First-principles data

Formula & Space group & System & Theory & Remark & Solution energy at the highest saddle point, relative to bulk Ag [eV] \\
\hline
wolfram (W) & Pm-3n & Ag_i migration & RPBE on r²SCAN geometries & not checked against measurements & 9.67 \\